DFT results

[r²SCAN+rVV10] one Zn atom on free-standing monolayer 1T-HfS2 with one S vacancy in the upper face, where it lands from above (remark: this method missed its lab check): z (mid-plane of the sheet = 0) = 1.77 Å